Within vdW-DF2, a tin substitutional on platinum in orthorhombic platinum silicide (1/16 substitution) is found to have a near-Fermi-level density of states (DOS, window half-width ≈ 0.4 eV) of 0.302 states/eV per atom.

orthorhombic Al6CuNi3 in Amm2, No. 38 was studied in OFR2, where its near-Fermi-level density of states (DOS, window half-width ≈ 0.4 eV) equals 0.232 states/eV per atom.